Calculated properties

crystal, case, functional, HSE06 donor ionization energy [eV], HSE06 depth of the defect's deepest level from the nearer band edge [eV]
GaN, Ti incorporated on the Ga sublattice, the study of a defect in HSE06 (with r2SCAN's lattice and size correction), 0.21, 0.21